Compound & Symmetry & Theory & Result \\
\hline
AcMn2Ge2 & I4/mmm & DFT (r2SCAN) & E$_{form}$ -0.6 eV/atom \\
AcBaHfO$_6$Sc & I-4, no. 82 & DFT (r2SCAN) & volume 14 Å³ per atom \\